Task: estimate the r2SCAN result for Sc$_3$PS$_2$ (space group Immm).
Answer: computed bandgap 0.00 eV

Task: estimate the full matrix elements in PBEsol, on HSE06's bands result for Cu$_2$GaAlO$_4$ (space group P$\bar{3}$m1).
Answer: μ$_n$ computed using full matrix elements 210 cm2/V·s

Q: What does r2SCAN give for In$_3$SnO$_6$ (space group R$\bar{3}$)?
A: The ρ$_{calc}$ is 6.88 g cm⁻³, the ΔE vs. competing phases is 107 meV atom⁻¹, the cohesive energy is 4.45 eV per atom and the electronic density of states at the Fermi level N(E$_F$) is 0.09 per eV per atom.

Task: estimate the r2SCAN result for Cd$_3$InO$_4$ (space group I$\bar{4}$2m).
Answer: formation energy per atom -1.27 eV per atom

Q: What does r2SCAN+D4 give for AlSe (space group R3m)?
A: The atomic volume is 25.1 Å³ per atom.

Q: What does optB86b-vdW give for LiCaBi (space group Pnma)?
A: The atomic volume is 25.5 Å³ per atom.

Task: estimate the the Boltzmann equation for a metal (on r2SCAN's electron-phonon coupling, with PBEsol's spin-orbit correction) result for rutile-type IrO$_2$.
Answer: r2SCAN electron mean free path at 300 K, including any spin-orbit correction 11.8 nm, ρ$_{ph}$(300 K) from r2SCAN with any SOC correction 13.25 μΩ-cm, electrical resistivity of a square nanowire 8 nm wide at 300 K (r2SCAN, with any SOC correction) 24.2 μΩ-cm, Drude momentum relaxation time of electrons at 300 K in r2SCAN, with any spin-orbit coupling correction included 33.6 fs, ρ$_{max}$/ρ$_{min}$ over crystal directions 1.63 and intrinsic (phonon-limited) resistivity along the easy transport direction at 300 K 11.53 μΩ-cm

Task: estimate the Meep, on r2SCAN+rVV10 result for Mg$_2$Ni$_3$Sn$_2$ (space group R3m).
Answer: WGP extinction ratio at 248 nm 29.4 dB and WGP transmittance at 248 nm 45 %

Task: estimate the r2SCAN0 result for MgSiO$_3$ (space group Pbcn).
Answer: static k value 6.4
Measurements on MgSiO3 (phase not stated) find a static permittivity of 6 (ceramic, at 1 MHz).

Q: What does r2SCAN give for Y$_2$In$_2$S (space group R$\bar{3}$m)?
A: The net magnetic moment μ is 0.00 μB/atom.

Q: What does r2SCAN give for Ta$_2$NiB$_2$ (space group Immm)?
A: The ω$_p$,mid/ω$_p$,max (principal values) is 0.84, the fraction of incident solar radiation absorbed by a flat surface is 45 %, the visible light transmittance of a film 10 nm thick is 28 %, the quasi-static Q$_{LSPR}$ (−ε$_1$/ε$_2$) at 633 nm is 0.00, the reflectance at 633 nm is 50 % and the ΔR between polarizations at 633 nm is 6 points.

Q: What does r2SCAN give for A-site-ordered perovskite Mn$_4$Cu$_3$DyO$_{12}$?
A: The formation energy per atom is -1.93 eV per atom.

Q: What does the Boltzmann equation for a metal (r2SCAN, scaled by Ziman's formula, with PBEsol's spin-orbit correction) give for TaMo (space group Pm$\bar{3}$m)?
A: The phonon-limited resistivity at 77 K from the Ziman formula (r2SCAN, including any spin-orbit correction) is 0.61 μΩ-cm.

Task: estimate the r2SCAN result for CdSiAsP (space group I2$_1$2$_1$2$_1$).
Answer: G-modulus 38 GPa and E-modulus 98 GPa

Task: estimate the r2SCAN result for CdIn$_4$I$_6$ (space group P4/mnc).
Answer: computed direct band gap 1.82 eV

Q: What does r2SCAN+rVV10 give for Cd(SH)I (space group P6$_3$mc)?
A: The G-modulus is 10 GPa and the E-modulus is 26 GPa.

Task: estimate the r2SCAN result for ZrTi$_7$N$_8$ (space group Fm$\bar{3}$m).
Answer: B$_0$ 289 GPa

Task: estimate the r2SCAN+rVV10 result for Ba$_2$SbBr (space group R$\bar{3}$m).
Answer: net magnetic moment μ 0.00 μB/atom

Task: estimate the ensemble Monte Carlo (on r2SCAN's valleys corrected by HSE06) result for Mg$_2$Zn$_3$SeS$_4$ (space group Cm) (bands: hse06, direction: fastest, kelvin: 300, field: 100, length: 50).
Answer: electron v$_d$,max 1.84 10⁷ cm/s, electric field to reach 90% of the maximum electron drift velocity 67 kV/cm, field E$_{peak}$ of maximum electron drift velocity 90 kV/cm, percentage fall in electron velocity from its maximum on doubling the field 26 %, electron drift velocity under an applied field of 100 kV/cm 1.81 10⁷ cm/s and electron ⟨E⟩ at 100 kV/cm 0.406 eV

Task: estimate the r2SCAN result for MgPd$_2$Si (space group Cmcm).
Answer: net magnetic moment μ 0.00 μB/atom

Task: estimate the the bands' velocities (r2SCAN, with PBEsol's spin-orbit correction) result for ScPt$_2$Si (space group Cmcm).
Answer: intraband plasma energy at the r2SCAN level 3.54 eV

Q: What does r2SCAN give for Sr$_2$GeS$_4$ (space group P2$_1$/m)?
A: The formation energy per atom is -1.64 eV per atom.

Q: What does r2SCANh give for Zr$_3$TiGe$_4$O$_{12}$ (space group Pm) (remark: without LO-TO splitting)?
A: The maximum zone-center phonon frequency (no LO-TO splitting) is 789 cm-1.

Q: What does r2SCAN give for Mg$_4$TeSe$_3$ (space group P$\bar{4}$3m)?
A: The G-modulus is 16 GPa and the E-modulus is 44 GPa.

Q: What does r2SCAN give for RbNi$_4$Sb$_2$ (space group R$\bar{3}$m)?
A: The ρ$_{calc}$ is 6.76 g cm⁻³, the ΔE vs. competing phases is 13 meV atom⁻¹, the cohesive energy is 3.70 eV per atom and the electronic density of states at the Fermi level N(E$_F$) is 0.67 per eV per atom.

Q: What does r2SCAN give for Ni$_3$Si (space group Pm$\bar{3}$n)?
A: The formation energy per atom is -0.25 eV per atom.
Experiment gives Ni3Si (Pm-3m) a formation enthalpy of -149.1 kJ/mol (298 K).

Task: estimate the r2SCAN+DMFT at 600 K with no U on the anions, paramagnetic, at long wavelengths result for Mn$_3$Se$_2$S$_4$ (space group Pbca) (double counting: following, bands: r2scan, kelvin: 600, wavelength: 633).
Answer: DMFT refractive index n in the long-wavelength limit 2.971

Q: What does r2SCAN give for W$_7$Cr (space group R$\bar{3}$m)?
A: The B$_0$ is 311 GPa.

Task: estimate the r2SCAN+rVV10 result for YSc2Te4 (space group C2/m).
Answer: B$_0$ 48 GPa

Q: What does the Boltzmann equation for a metal (on r2SCAN's electron-phonon coupling, with PBEsol's spin-orbit correction) give for TaVGeC (space group P$\bar{3}$m1)?
A: The r2SCAN electron mean free path at 300 K, including any spin-orbit correction is 5.5 nm, the ρ$_{ph}$(300 K) from r2SCAN with any SOC correction is 29.25 μΩ-cm, the electrical resistivity of a square nanowire 8 nm wide at 300 K (r2SCAN, with any SOC correction) is 41.0 μΩ-cm, the electron momentum relaxation time at 300 K (Drude model) is 8.8 fs, the ρ$_{max}$/ρ$_{min}$ over directions (r2SCAN, SOC-corrected where applicable) is 1.66 and the r2SCAN electron-phonon resistivity at 300 K in the lowest-resistivity direction, including any SOC correction is 25.37 μΩ-cm.

Task: estimate the r2SCANh, of the electrons alone, at long wavelengths result for Li7Ti12NbO30 (space group R3).
Answer: birefringence magnitude 0.059 and refractive index 2.247

Task: estimate the r2SCAN result for Cu2ZnSiTeSe3 (space group P1) (temperature: 300, grain: 20).
Answer: lattice thermal conductivity along the c axis at 300 K (BTE, r2SCAN) 4.69 W m⁻¹ K⁻¹